{"compound": "indium gallium oxide (amorphous, 1 In per 2 Ga)", "system": "O atom (bonded to 1 In and 2 Ga; 2.51 Å from the defect) at interstitial H (charge -1; as H on metal; nearest metals Ga at 1.8 Å, In at 2.1 Å, In at 2.4 Å, In at 3.3 Å and Ga at 3.5 Å)", "method": "DFT (r2SCAN)", "remark": "such values missed their lab check; a learned potential made the glass; usually not the lowest form at this charge; includes a lasting rearrangement of the glass", "¹⁷O QCC (C_Q) [MHz]": 5.44, "asymmetry parameter of the nuclear quadrupole interaction": 0.37}
{"compound": "Sb₂Te₃", "system": "lattice Te atom given an initial recoil energy, tetradymite structure, primary knock-on with 6 Sb bonds, 140 atoms at 0 K, r2SCAN+rVV10 cell, initial momentum along [0.66 -1 0.34 -0.02], 48° from the nearest bonded neighbour, 0.9 Å impact parameter on the Te atom 4.2 Å ahead, recoil energy 15.7 eV, single run", "method": "PBEsol on r2SCAN geometries", "remark": "not checked against measurements", "stored defect energy after relaxation [eV]": 3.28}